formula  space group  system  theory  remark  surface energy per unit area [J/m^2]
Mo2Ir3B5  Imm2  (051) surface  DFT (r2SCAN)  -  3.05
Zr2V2C3  C2/m  (31-1) surface  DFT (r2SCAN)  -  2.03
TiRuO4  Cmmm  (010) surface  DFT (r2SCAN)  -  0.88
Sn3S4  Pm-3m  (211) surface  r2SCAN+rVV10  -  0.15
Ga4Bi3As  I-42m  (110) surface  DFT (r2SCAN)  -  0.45
V2O5  Ama2  (010) surface  DFT (r2SCAN)  may be polar  0.51
MnGeO4  Cmmm  (100) surface  r2SCAN+U  -  1.28
wurtzite AlP  -  (11-20) surface  r2SCAN+rVV10  -  1.07
Cu2MgGeTe4  I-42m  (110) surface  r2SCAN+rVV10  may be polar  0.55
Cu2ZnGeTe4  I-42m  (112) surface  DFT (r2SCAN)  -  0.39
LiY6Al3Se14  P3  (2-1-11) surface  r2SCAN+rVV10  -  0.74
PdGaO2  P63/mmc  (20-21) surface  DFT (r2SCAN)  -  1.40